Computed values

With r2SCAN+rVV10, we obtain for C12H9ClMnN8 (P-1, #2) a calculated Eg (direct) of 0.97 eV.
Calculations on NbMg14Y (Amm2, #38) with r²SCAN yield a closest Mg–Nb contact distance of 3.05 Å, a Mg–Mg nearest-neighbor distance of 3.08 Å and a closest Y–Nb contact distance of 3.15 Å.
Calculations on V4CAs2N (P-3m1, #164) with r²SCAN yield a Drude plasma frequency of 3.24 eV, a root-mean-square Fermi velocity of 2.73 ×10⁵ m/s, a ρ·λ of 13.7 ×10⁻¹⁶ Ω m², a minimum plasma frequency of 3.13 eV, a highest plasma frequency ωp in any direction of 3.44 eV and a ρ × λ (best axis) of 13.1 ×10⁻¹⁶ Ω m².
With r²SCAN, we obtain for Mo3S3Br (R-3, #148) a bare Drude plasma energy of 1.54 eV, a lowest principal unscreened plasma frequency of 1.44 eV, an energy of the lowest-lying plasmon of 22.59 eV, a solar absorptivity of the opaque material of 62 %, a visible transmittance T_vis at a film thickness of 10 nm of 34 % and a spectral width of the indefinite-permittivity range of 0.00 eV.
With r²SCAN, we obtain for VMn3Mg2S8 (C2/m, #12) an elastic stiffness C44 of 17.9 GPa, an elastic stiffness C55 of 25.1 GPa, an elastic stiffness C66 of 29.9 GPa, an elastic stiffness C15 of -10.2 GPa, an elastic stiffness C25 of 11.0 GPa and an elastic stiffness C35 of -3.4 GPa.
With r2SCAN shifted to the HSE06 gap, we obtain for LuAgS2O8 (P2_1/m, #11) a principal refractive index at 589 nm (33° from a) of 1.68, a n (E ∥ b, λ = 589 nm) of 1.69 and a n(589 nm) at 39° from c of 1.72.
Calculations on Co5W (P-62m, #189) with r²SCAN yield an interband imaginary permittivity ε″ at 0.5 eV of 95, an interband imaginary permittivity ε″ at 0.75 eV of 52, an interband imaginary permittivity ε″ at 1 eV of 37, an interband imaginary permittivity ε″ at 1.25 eV of 39, an interband imaginary permittivity ε″ at 1.5 eV of 40 and an interband imaginary permittivity ε″ at 2 eV of 31.
Calculations on Zr3Y (P6_3/mmc, #194) with r²SCAN yield an elastic stiffness C11 of 133 GPa, an elastic stiffness C12 of 47.0 GPa, an elastic stiffness C13 of 46.2 GPa, an elastic stiffness C33 of 148 GPa and an elastic stiffness C44 of 36.2 GPa.
Calculations on Mn2BiSe4 (Cmcm, #63) with r²SCAN yield a Vzz(Bi) of 16.8 ×10²¹ V/m², a Bi quadrupolar asymmetry parameter ηQ of 0.34, an abs(CQ) for Bi of 171 MHz, a maximum bismuth nuclear quadrupole resonance (NQR) frequency of 28.3 MHz, a Vzz(Mn) of -2.51 ×10²¹ V/m² and a Mn quadrupolar asymmetry parameter ηQ of 0.18.
Calculations on WTiPbO6 (P-31c, #163) with r²SCAN yield an electron density-of-states effective mass of 3.1 mₑ, a 300 K effective density of conduction-band states NC of 1.4e+20 cm⁻³, an energy difference between the first and second conduction bands of 0.06 eV, a hole mass of 0.66 mₑ, a valence-band density-of-states effective mass of 0.65 mₑ and an effective DOS Nv (T = 300 K) of 1.3e+19 cm⁻³.
With r²SCAN, we obtain for BiSc8Sb5 (I-4, #82) a magnitude of the Sc spin magnetic moment with spin-orbit coupling of 0.49 μ_B and a total spin moment M_spin with spin–orbit coupling (SOC) of 5.95 μB per formula unit.
With HSE06, we obtain for AgGeSbO5 (C2/c, #15) a calculated Eg (direct) of 2.18 eV, a calculated electronic band gap Eg with SOC included of 2.05 eV and a calculated spin-orbit-corrected direct band-gap energy of 2.12 eV.
Calculations on Ti4Sb2N (I4/mmm, #139) with r²SCAN yield a number of electrons in occupied 3d states per Ti atom of 2.9, an occupied Ti 3d band center relative to the Fermi level of -2.06 eV, a number of electrons in occupied 5s states per Sb atom of 1.6, an occupied Sb 5s band center relative to the Fermi level of -10.39 eV, a number of electrons in occupied 5p states per Sb atom of 3.9 and an occupied Sb 5p band center relative to the Fermi level of -3.64 eV.
Calculations on MnS2O4As2F12 (Fdd2, #43) with r2SCAN+U yield a Vzz(Mn) of -1.55 ×10²¹ V/m², a Mn quadrupolar asymmetry parameter ηQ of 0.93, an abs(CQ) for Mn of 12.4 MHz, a maximum manganese nuclear quadrupole resonance (NQR) frequency of 3.31 MHz, a Vzz(As) of -5.32 ×10²¹ V/m² and an As quadrupolar asymmetry parameter ηQ of 0.41.
Calculations on RuMnGe (P-62m, #189) with r²SCAN yield an avg. Bader charge (Mn) of 0.82 e, an avg. Bader charge (Ru) of -0.57 e and an avg. Bader charge (Ge) of -0.24 e.
With r2SCAN+rVV10, we obtain for Ca4SbAs2 (I-42d, #122) a closest Ca–As contact distance of 2.95 Å and a closest Ca–Sb contact distance of 3.10 Å.